Crystal, Space group, System, Functional, Remark, Result
free-standing (1̄11) slab of monoclinic (P21/c) ZrO₂ with 6 cation layers, -, "with 2 H2O taken up on each face, doped with 2 N for O and 1 O vacancy per 44 Å² cell, dopants in the outermost cation layer", LDA on r²SCAN+rVV10 geometries, not checked against measurements; sensitive to the arrangement of H, ΔE_vac(doped) − ΔE_vac(undoped) with ΔE_vac taken as dopant-side face minus far face -0.84 eV
ferroelectric Pca2_1 Hf₀.₅Zr₀.₅O₂(001) film sandwiched between N-terminated TiN(111) electrodes under short-circuit conditions, -, "ordered-alloy film of 8 cation layers, rocksalt TiN strained to the film lattice, monodomain with sharp interfaces, P relative to cubic fluorite, 1/2 O added per outermost cation at the top interface, P directed away from the top electrode", r²SCAN+rVV10, not checked against measurements; an electrode reconstructed, out-of-plane electric field Ez inside the film (negative if antiparallel to P) 7.0 MV/cm
gas-phase dissociative electron attachment e⁻ + BBr3(NHMe2) → BBr2(NHMe2)⁻ + Br, -, -, ωB97M-V//ωB97X-D3(BJ), not checked against measurements, thermodynamic threshold energy at 0 K 3.69 eV
germanium diffusion along the Σ11 (113)[11̄0] symmetric tilt grain boundary in face-centered cubic iridium, -, -, r2SCAN, this method missed its lab check, energy of substitutional Ge relative to the lowest-energy Ge configuration there 0.00 eV; relative stability of the Ge_Ir–V_Ir pair (energy above the most stable Ge state there) 1.00 eV
C, #227, "tin–magnesium defect pair (Sn_C–Mg_C), charge +1, spin 1/2, about Cs symmetry, nucleus: C with 3 C at 1.49 to 1.61 Å, 1 Mg at 1.87 Å and 1 Sn at 2.31 Å, 3.11 Å from the atom with the most spin, mean of 2 alike", r²SCAN on HSE06 geometries, in a test radical the isotropic part was over 25% off the all-electron value, ¹³C isotropic hyperfine parameter a_iso 40.4 MHz; ¹³C anisotropic hyperfine parameter b (A∥ = a + 2b) 16.2 MHz
"aqueous cleavage of the Si-Ge bond of Si(OH)2-Ge on an edge of a ten-atom cage cut from silicon and capped with H, as on a (100) face, with Si elsewhere (a cluster model of SiGe) by OH⁻", -, "associative attack at 1 molar etchant, with 3 more water molecules included explicitly", r²SCAN-D4/SMD//B3LYP-D4, this method missed its lab check; the change with temperature is unreliable; ωB97M-V's barriers for Ge and SiGe are far above those from measured etch rates, decadic logarithm of the Eyring–Polanyi rate per bond in s⁻¹ at 80 °C with etchant at 1 mol dm⁻³ 3.6
gallium on the arsenic site near the HfO₂/GaAs(110) interface, -, "interface 1 (HfO₂ on the upper (110) face of GaAs), 3.1 Å into GaAs, bonded to 4 Ga", r2SCAN, one site in one model; includes a wider rearrangement of the stack; not converged with the cell's size; the same calculation in HSE06 missed its lab check, "disproportionation energy U_eff for 2 D^q → D^(q+1) + D^(q−1), q = +1 0.28 eV"
CH3CH2OH/InAs(110) (bare surface), -, molecularly adsorbed at 0.64 per nm², r²SCAN+rVV10, -, "Q_Bader(adsorbate), net 0.00 e; vacuum level shift ΔE_vac due to adsorption -0.43 eV"
nickel interstitial in amorphous GeO₂, -, "energetically preferred site of each cell, arithmetic mean over cells", r2SCAN, not checked against measurements; a learned potential made the glass, (0/+2) CTL above the VBM 2.31 eV
the aqueous cleavage of the Si-H bond of Si(SiH3)2F-H (a cluster model of silicon) by water (helped by NH3), -, "3 further explicit waters, etchant at 1 mol/L, associative path", ωB97M-V/C-PCM//B3LYP-D4, this method missed its lab check, "effective activation Gibbs energy at 25 °C (maximum rise above the lowest preceding minimum, reactants included) 57.8 kJ mol⁻¹; decadic logarithm of the Eyring–Polanyi rate per bond in s⁻¹ at 25 °C with etchant at 1 mol dm⁻³ 2.7"
corundum (Al₂O₃), -, "vacancy–carbon defect pair (v_Al–C_Al), +2 charge state, C1 symmetry, close to C3", HSE06 at r²SCAN's lattice, the ground state's spin is unsure, average distance between the defect C atom and 3 neighboring O atoms 1.284 Å
clean Ni(111), -, "reaction N2H4 → NHNH2* + H* (dissociative adsorption), cell cross-section 0.83 nm² parallel to the surface", RPBE//r²SCAN+rVV10, not checked against measurements, "adsorption energy before reaction, E(adsorbed) − E(separated) -0.36 eV; energy of reaction, from isolated reactants to product -0.63 eV"
an N dangling bond (backed by two Si) with added OH near the interface of Si4O5N2 on Si(001), -, 4.5 Å into the amorphous Si4O5N2 from interface 2, HSE06, one site in one model; shallow levels aren't counted; a lower structure may be missing, q for all EF within the Si band gap 0.00 e
"Pt(111), with a quarter layer of O in fcc hollows (2×2)", -, "C atom (in C8H10O2Ru; bonded to 2 H, C and Ru; one of 2 alike) of the adsorbed product of the step Ru(dmbd)(CO)3 → Ru(dmbd)(CO)2* + CO* (dmbd = 2,3-dimethylbutadiene), coverage 0.94 per nm²", RPBE ΔSCF on r²SCAN+rVV10 geometries, "its lab check passed, but had no case like this; the program warned about the relaxation's electronic state; the product may have lower forms", "C 1s BE (vs. EF, one-point calibration to experiment) 283.83 eV"
a shorted capacitor of tetragonal (P4mm) PbZr0.5Ti0.5O3 (001) between Rh-ended RhAl(001) electrodes, -, "17 cation planes thick, ending in (Zr,Ti)O2, ordered alloy, CsCl-type RhAl strained to fit the film, abrupt single-domain model", TASK on r²SCAN+rVV10 geometries, "the same calculation in HSE06 missed its lab check; the electrode is strained by up to 5.2%; carriers spilled into the film in r2SCAN+rVV10, so barriers and fields reflect a pinned band edge, not the interface", Schottky barrier for electrons ΦBn (P away from the contact) 1.63 eV; Schottky barrier for electrons ΦBn (P toward the contact) -0.02 eV; hole injection barrier at the electrode from which the polarization points away 1.80 eV; Φp (P pointing toward the interface) 3.44 eV
amorphous In-Zn-O with In:Zn = 1:2, -, "O atom (bonded to 2 In and 2 Zn; to 1 In and 3 Zn without the defect; 1.95 Å from the defect) at an O vacancy holding one H (charge -1; as H on metal; the missing O was bonded to 3 In and 2 Zn; nearest metals In at 1.8 Å, Zn at 2.1 Å, In at 2.3 Å, In at 2.8 Å and Zn at 2.9 Å)", r2SCAN, "such values missed their lab check; a learned potential made the glass; it may ionize in a larger cell; metals trap two of the electrons, and in HSE06 such forms are almost never as stable as charge +1", ¹⁷O QCC (C_Q) 1.01 MHz; quadrupolar asymmetry 0.74